Calculated properties

Crystal  System  Functional  Remark  Result
hydroxylated β-Ga2O3(010) surface with 5.8 terminal and 5.8 bridging OH groups per nm²  band of the bend of OH bonded to Ga (mixed with the bend of OH bonded to two Ga; the 3rd highest in wavenumber of 4 such; one mode per cell), cell area 1.4 nm²  r²SCAN+rVV10  such values missed their lab check in r2SCAN+rVV10; noisy force constants  harmonic frequency ω 864 cm-1; harmonic wavenumber ν̃ of the deuterated analogue (D instead of H) 652 cm-1
NiCl2(10-14)  reaction Ni* + 2 Cl* + THF(g) → Ni vacancy + NiCl2(THF)(g) at a top Ni atom (originally bonded to 5 Cl), 1.44 nm² cell  ωB97M-V//r²SCAN+rVV10  not checked against measurements  overall reaction energy per removed atom 2.37 eV
3C-SiC  Pd substituting for C (Pd(C)), charge state +2, free-carrier scattering neglected, defect concentration 1 × 10²⁰ cm⁻³  HSE06 (partly with r²SCAN force constants) + T-matrix and Boltzmann transport  the same calculation in r2SCAN missed its lab check on dopants that give free carriers; may not be converged in the phonon mesh; from a small supercell, whose images affect the defect strongly  lattice thermal conductivity at 300 K with defect scattering from the mass difference only 207 W m⁻¹ K⁻¹
bare, unpassivated amorphous InGaZnO4  C atom (in C2H3O2; bonded to 2 O and C) of reacted acetic acid (split into C2H3O2 (on In and Zn) and H (on O)), surface coverage 0.86 nm⁻²  PBEsol ΔSCF on r²SCAN+rVV10 geometries  not checked against measurements; one small patch, and a learned potential made the glass; other products may be lower; less sure, as electrons probably drifted into a level that the hole pulls down  ΔBE(C 1s) vs. C bonded to 2 O and C in AcOH(g) -0.68 eV
amorphous InGaO_x (In/Ga = 1/2)  O atom (bonded to 3 In and 1 Ga at 2.00 to 2.23 Å), pristine structure from quench run 2  r²SCAN with semicore states  such values missed their lab check; a learned potential made the glass  C_Q(¹⁷O) 1.66 MHz
surface reaction Al(CH3CH(CH2)CH3)3Br(ads) + TiBr3(ads) → Al(CH3CH(CH2)CH3)2Br(ads) + Ti(CH3CH(CH2)CH3)Br3(ads) on Al3Ti(110) with Al termination  -  harmonic transition-state theory on optB88-vdW//rev-vdW-DF2  the same calculation in rev-vdW-DF2 missed its lab check on barriers; the program warned about an electronic state  log10 of the forward reaction rate per site in s⁻¹ at unit coverages and 200 °C 5.3; log10 of the forward reaction rate per site in s⁻¹ at unit coverages and 300 °C 6.4; log10 of the forward reaction rate per site in s⁻¹ at unit coverages and 400 °C 7.3
the gas-phase reaction ZnMe(nPr) → ZnHMe + propene  -  transition-state theory on CCSD(T)//PBE0-D3(BJ)  not checked against measurements  log10[k∞(200 °C)/s⁻¹] -7.4; log10[k∞(300 °C)/s⁻¹] -3.8; log10[k∞(400 °C)/s⁻¹] -1.2
gas-phase dissociative electron attachment e⁻ + Ge(NMe2)2 → Ge(NMe2) + NMe2⁻  -  PBE0-D3(BJ)//ωB97X-D3(BJ)  not checked against measurements  thermochemical onset at 0 K 2.37 eV
amorphous InGaO_x (In/Ga = 1/1)  O atom (bonded to 2 In and 1 Ga; 3.71 Å from the defect) at an O vacancy (charge 0; the missing O was bonded to 3 In; nearest metals In at 1.7 Å, In at 1.9 Å, In at 2.6 Å, Ga at 3.4 Å and Ga at 3.5 Å)  r2SCAN  not checked against measurements; a learned potential made the glass; with the core hole its sign may differ  initial-state O 1s core-level shift (CLS) from the mean O binding energy in the defect-free film -0.07 eV; initial-state chemical shift of the O 1s XPS binding energy from the same atom's defect-free value -0.08 eV
diffusion of the interstitial H along the Σ7 (321)[-111] symmetric tilt grain boundary in diamond-cubic Si  q = +1 e  PBEsol  not checked against measurements; no finite-size charge correction  diffusion barrier along [-111] 0.75 eV; diffusion barrier along [1-45] 0.78 eV; excess migration barrier over bulk for the easiest direction 0.44 eV
amorphous Si3N4, surface groups: 4.3 NH2/nm² + 4.3 NH/nm²  tetrakis(dimethylamido)molybdenum adsorbed, 1.16 nm² supercell  transition-state theory on optB88-vdW//r²SCAN+rVV10  not checked against measurements; one patch of a glass that a learned potential made; the reference surface relaxed to a lower form; the slab has a lower form  Arrhenius activation energy Ea,des for desorption of the intact molecule, T = 250 °C 0.93 eV; common logarithm of k_des in s⁻¹ for the molecularly adsorbed species leaving intact at 150 °C 7.5; common logarithm of k_des in s⁻¹ for the molecularly adsorbed species leaving intact at 250 °C 9.7; common logarithm of k_des in s⁻¹ for the molecularly adsorbed species leaving intact at 350 °C 11.1; common logarithm of k_des in s⁻¹ for the molecularly adsorbed species leaving intact at 450 °C 12.1
gaseous W(CF3)Cl5⁻  doublet, anion of: pentachloro(trifluoromethyl)tungsten  ωB97X-D3(BJ)  -  Hirshfeld charge of the tungsten atom 0.42 e; q_Hirshfeld(CF3) -0.38 e; minimum Hirshfeld atomic charge q(Cl) -0.28 e; most positive chlorine Hirshfeld atomic charge -0.15 e; Hirshfeld spin population ρ_spin(W) 0.78; Hirshfeld spin density on the CF3 group 0.02
electron-induced loss of a singly charged hydrogen cation from gas-phase GeH(OH) leaving neutral Ge(OH) and 2 free electrons  -  r²SCAN-D4//ωB97X-D3(BJ)  not checked against measurements  thermochemical onset at 0 K 16.41 eV
H-covered Si(110)  reaction H* + H* → H2(g) (recombinative desorption) at two top atoms that surface each other across a trough (Si-H and Ge-H), 1.25 nm² cell  HSE06-D3(BJ)//r²SCAN+rVV10  not checked against measurements  ΔE_rxn (separated products) 2.06 eV; ΔE(ads. products), pre-desorption reaction energy 2.01 eV; desorption energy E_des (gaseous product) 0.05 eV
gaseous MnBr(CO)4⁺  sextet, cation of: bromotetracarbonylmanganese  ωB97X-D3(BJ)  -  vibrational zero-point energy 0.770 eV
the reaction cyclo[C(CCHO)CCHCHCH]* → cyclo[C(CCH)CCHCHCH]* + O* on Rh(211)  -  r²SCAN+rVV10//rev-vdW-DF2  the same calculation in rev-vdW-DF2 missed its lab check; the slab's lower magnetic state isn't used  intrinsic activation energy of the surface step, from the adsorbed reactant 1.45 eV